Calculated properties

| compound | symmetry | case | method | remark | result |
|---|---|---|---|---|---|
| interstitial hydrogen near the interfaces of SiO2 with the two polar faces of GaN | - | 3.9 Å into the amorphous SiO2 from interface 2, the N face, (000-1), of GaN against SiO2, bonded to 1 O at charge +1, bonded to 1 Ga at charge -1, Fermi level at the VBM of GaN, against H2 molecules | r²SCAN | one site in one model; not checked against measurements | ΔE_f, charge state +1 -2.30 eV |
| GaN (wurtzite), Be content 8.33% and Sn content 8.33% of cation sites | - | fully relaxed, single Ga40Be4Sn4N48 SQS, single domain | LDA | not checked against measurements | C11 351 GPa; C12 132 GPa; C13 99 GPa; C33 385 GPa; C44 92 GPa |
| 2L MoSe2 (3R, AbA/BcB) | - | -1% in-plane biaxial strain, sites labeled bottom to top, uppercase for anions and lowercase for cations | optB86b-vdW | not checked against measurements | E_VBM − E_vac (top side) -5.415 eV; E_CBM w.r.t. the vacuum above the top surface -4.148 eV |
| OH-terminated amorphous SiO2 (4.1 OH nm⁻²) | - | reaction MoF6 → MoF5* + F* at a full inhibitor layer of acetic acid (bound by AcOH + OH* → C2H3O2* + H2O; 3.4 per nm²), less one molecule per cell,, simulation cell cross-section 1.45 nm² | HSE06-D3(BJ)//r2SCAN+rVV10 | not checked against measurements; an unconfirmed saddle; one patch of a glass that a learned potential made; the slab has a lower form | transition-state level, with the zero of energy at the separated reactants 1.01 eV; transition-state energy relative to the adsorbed state 1.25 eV |
| *NH2 + *O → *NH + *OH on MoSi2(10-11) (hexagonal, Si-terminated) | - | - | RPBE//rev-vdW-DF2 | not checked against measurements | reaction energy at infinite separation of the adsorbed species 0.55 eV |
| monoclinic HfO2 | No. 14 | F-Ti pair (F(O)–Ti(Hf)), ground-state structure at each charge state q | DD-r2SCAN | the supercell may bias an open shell's anisotropy; not checked against measurements | algebraically smallest eigenvalue of P_ij, the elastic dipole tensor, in the -1 charge state with E_F at the valence-band edge (positive if the crystal expands) -0.4 eV; elastic dipole P_mid (intermediate eigenvalue, positive for outward expansion of the crystal), charge -1, E_F = VBM 3.2 eV; elastic dipole tensor, max. principal value (q = -1, E_F at VBM, > 0 for expansion) 8.1 eV |
| SiMe3(NMe2) adsorbed on fluorinated bixbyite Y2O3(111), with 3.1 bridging F per nm² | - | coverage 0.52 per nm², intact | r2SCAN+rVV10 | - | shortest interfacial N-Y bond, adsorbate N to substrate Y 2.81 Å; largest change in Si–N bond distance upon adsorption 0.066 Å; largest change in C–N bond distance upon adsorption 0.028 Å |
| Sb substituting for Si at the coincidence interface of B20 CoSi(001) with Ta-terminated WC-type TaN(0001) | - | area per solute 1.54 nm², supercell with 8:21 surface cells, rotation angle 0°, in-plane strains in TaN of -0.5% and -1.5% | r²SCAN | not checked against measurements; an idealized interface, with no sites tried inside the TaN; the host has moments that may be an artifact; the interface was relaxed in a higher electronic state; the conductor would break within itself first | E_seg at the TaN fracture surface vs. a bulk CoSi substitutional site (negative = bound) -3.06 eV |